We ran r2SCAN+rVV10 on substitutional antimony on the polonium site (Sb_{Po}) (site 1 of 3) in PoTl₂ in #143 (11.1% Sb doping) (remark: doubtful: the moment doesn't fit the electron count, so bands are partly filled on this k-mesh) and found that its total spin magnetic moment of the cell is 0.749 μ_B and its maximum atom-resolved spin moment is 0.183 μ_B. We ran vdW-DF2 on substitutional antimony on the selenium site (Sb_{Se}) in Cd₅MgS₅Se in #156 (sublattice concentration 1/4) (remark: doubtful: the moment doesn't fit the electron count, so bands are partly filled on this k-mesh) and found that its total spin magnetic moment of the cell is 0.556 μ_B and its maximum atom-resolved spin moment is 0.252 μ_B. We ran r2SCAN on Ge₄K₂Rb₅SrZn₄ in #1 (near pair) (remark: doubtful) and found that its total spin magnetic moment of the cell is 0.000 μ_B. We ran AM05 on substitutional zirconium on the molybdenum site (Zr_{Mo}) in scheelite-type BaMoO₄ (sublattice concentration 1/4) and found that its total spin magnetic moment of the cell is 2 μ_B and its maximum atom-resolved spin moment is 0.557 μ_B.